We ran transition-state theory on r²SCAN+rVV10 on Cl/1H-WSe$_{2}$ (one Cl atom, free-standing monolayer, one top-side V_Se) (remark: not checked against measurements; bonds of the sheet break open; the atom probably desorbs more easily than it passes; rough, by a factor of ten or more; no tunnelling) and found that its log10 of the escape rate through the sheet in s⁻¹ from where it lands coming from above, T = 25 °C is -107.1, its log10 of the prefactor for crossing the barrier through the sheet in s⁻¹ (from where it lands from above, 25 °C) is 12.5, its log10 of the escape rate through the sheet in s⁻¹ from where it lands coming from above, T = 400 °C is -40.4 and its log10 of the prefactor for crossing the barrier through the sheet in s⁻¹ (from where it lands from above, 400 °C) is 12.6.

We ran transition-state theory on RPBE-D3(0) on r²SCAN+rVV10 geometries on a single Se atom on suspended monolayer h-BN with a tetravacancy formed by removing one N and its three nearest neighbours, its 6 edge atoms substituted by O (remark: not checked against measurements; the atom probably desorbs more easily than it passes; rough, by a factor of ten or more; no tunnelling) and found that its log₁₀(k/s⁻¹) for through-sheet barrier crossing from the landing site at 25 °C is -17.8 and its log₁₀(k/s⁻¹) for through-sheet barrier crossing from the landing site at 400 °C is -1.6.

When one S atom on free-standing monolayer h-BN with a single B vacancy whose 3 rim atoms are replaced by O is calculated with transition-state theory on r²SCAN+rVV10 (remark: not checked against measurements; bonds of the sheet break open; the atom probably desorbs more easily than it passes; rough, by a factor of ten or more; no tunnelling), the log₁₀(k/s⁻¹) for through-sheet barrier crossing from the landing site at 25 °C is -31.2, the log10 A in s⁻¹, penetration from the landing site, 25 °C is 11.7, the log₁₀(k/s⁻¹) for through-sheet barrier crossing from the landing site at 400 °C is -7.2 and the log10 A in s⁻¹, penetration from the landing site, 400 °C is 11.8.